First-principles data

| Formula | Symmetry | Case | Theory | Remark | Surface energy [J/m²] |
|---|---|---|---|---|---|
| rock-salt zirconium mononitride | Fm-3m | (001) slab, 9.1-Å-thick slab | PET-OMat-S (machine-learned potential) | - | 1.16 |
| CoWP | Pnma | (010) surface, 3.8 Å film | PBE | - | 2.24 |
| VNbN2 | P3m1 | (11-20) slab, 6.2-Å-thick slab | PET-OMat-S (machine-learned potential) | - | 1.28 |
| CuBiOTe | P4/nmm | (100) slab, 4.0-Å-thick slab | r2SCAN | doubtful: it includes the strain energy of another functional's geometry | 0.33 |
| TiNbSi2 | Immm | (100) slab, 5.4-Å-thick slab | PBE | - | 1.93 |
| NiCuSe2S2 | P2/m | (110) surface, 5.8 Å film | PET-OMat-S (machine-learned potential) | - | 0.15 |
| hexagonal zinc sulphide | - | (11-20) slab, 7.6-Å-thick slab | PET-OMAD-S+D3(BJ) (machine-learned potential) | - | 0.74 |
| YSc4N5 | Immm | (010) slab, 6.9-Å-thick slab | PBE | - | 1.10 |
| germanium monotelluride | P6_3/mmc | (10-10) slab, 14.7-Å-thick slab | PW91 | doubtful: it includes the strain energy of another functional's geometry | 0.22 |
| calcium metavanadate | C2/m | (110) slab, 3.5-Å-thick slab | PBE | - | 0.33 |
| InSn2 | P2_1 | (100) slab, 8.9-Å-thick slab | PBE | - | 0.30 |
| L10 NiCu | P4/mmm | (110) slab, 14.0-Å-thick slab | EAM (force field) | - | 2.67 |